{"formula": "rhombohedral Ga₂PBr", "sg": "R3m", "xc": "LDA", "bulk modulus [GPa]": 30}
{"formula": "tetragonal FePtNi₂", "sg": "P4mm", "xc": "EAM (force field)", "bulk modulus [GPa]": 174}
{"formula": "tetragonal BaCaTi₂O₆", "sg": "P4mm", "xc": "PBE", "remark": "doubtful", "bulk modulus [GPa]": 71}
{"formula": "rhombohedral CsYF₄", "sg": "R3̄m", "xc": "PET-MAD-S 1.6+D3(BJ) (machine-learned potential)", "bulk modulus [GPa]": 57}
{"formula": "monoclinic ordered PtGe₀.₂₅Si₀.₇₅", "sg": "Pm", "xc": "MACE-MPA-0 (machine-learned potential)", "bulk modulus [GPa]": 182}
{"formula": "Ga4InAs2Sb3", "sg": "R3m", "xc": "PET-MAD-S 1.6 (machine-learned potential)", "bulk modulus [GPa]": 52}
{"formula": "α-magnesium chloride", "sg": "R3̄m", "xc": "r2SCAN+D4", "bulk modulus [GPa]": 22}
{"formula": "gamma titanium aluminide", "xc": "PET-OMat-S (machine-learned potential)", "bulk modulus [GPa]": 110, "lab value": "TiAl (γ, P4/mmm): bulk modulus = 110 GPa (298 K)"}